When a zero-bias MIM junction of FE ZrO2(111) (Pca2_1) with Ru(0001) on both sides (6 cation planes thick, hcp Ru strained to fit the film, abrupt single-domain model, polarization counted from cubic fluorite, polarized from bottom to top, with one O vacancy just above cation plane 1 from the bottom (by its place in the cubic fluorite), on a site that is threefold in the bulk, one per 46 Å², neutral cell, planes counted from the interface that the polarization points away from) is calculated with r²SCAN+rVV10 (remark: not checked against measurements; the vacancy moved to another sort of site, and these values are for that one), the layer-resolved defect-induced band shift vs. E_F (cation layer 1) is -0.03 eV, the layer-resolved defect-induced band shift vs. E_F (cation layer 2) is -0.12 eV, the layer-resolved defect-induced band shift vs. E_F (cation layer 3) is -0.08 eV, the layer-resolved defect-induced band shift vs. E_F (cation layer 4) is -0.04 eV, the layer-resolved defect-induced band shift vs. E_F (cation layer 5) is -0.02 eV and the layer-resolved defect-induced band shift vs. E_F (cation layer 6) is 0.01 eV.